Task: estimate the r²SCAN result for Fe2Pd3Cu (space group P4/mmm, #123).
Answer: magnetization 1.04 T and degree of spin polarisation at the Fermi energy -62 %